DFT results

Calculations on tetragonal FeAl [P4/mmm] with the RPA on formation and cohesion (on r²SCAN's orbitals) yield a formation energy E_f at the RPA level of -0.26 eV/atom and a RPA atomization energy per atom of 3.98 eV/atom. In the lab, FeAl (Pm-3m) shows a formation enthalpy of -0.265 eV/atom (298 K).
Calculations on hexagonal Ti2Ge [P63/mmc] with the RPA on formation and cohesion (on r²SCAN's orbitals) (remark: from hcp Ti) yield a formation energy E_f at the RPA level of -0.56 eV/atom.